1. dried amorphous SiO2, with strained, exposed Si and 1.4 free OH per nm², N atom (in C6H18MoN3; bonded to 2 C and Mo; one of 3 alike) of reacted Mo(NMe2)4 (split into C6H18MoN3 (on O) and C2H6N (on Si)), coverage 0.69 per nm²: r2SCAN+rVV10 (remark: one small patch, and a learned potential made the glass; the surface is metastable, as it has a lower form; other products may be lower) bonded N–C distance 1.45 Å, bonded N–Mo distance 1.93 Å, height above the topmost non-hydrogen atom of the adsorbate-free surface 1.7 Å
2. HfO2(-111) (monoclinic, clean surface), N atom (bonded to 2 C and Hf, and to Hf of the surface; one of 2 alike) of intact adsorbed Hf(NMe2)4, coverage 0.76 × 10¹⁴ cm⁻²: r2SCAN+rVV10 bonded N–C distance 1.46 Å, bonded N–Hf distance 2.22 Å, N–Hf bond length to the surface 2.28 Å, height above the topmost non-hydrogen atom of the adsorbate-free surface 1.4 Å
3. 4H-SiC, nitrogen–nitrogen complex (N_{i}–N_{i}), 4H, q = -2, Cs symmetry: DFT-r2SCAN (remark: further local modes may be missing) smallest bond length r(N–C) at the defect centre 1.436 Å, defect bond length d_N-C (2nd shortest) 1.438 Å, total magnetic moment (spin contribution) 0 μB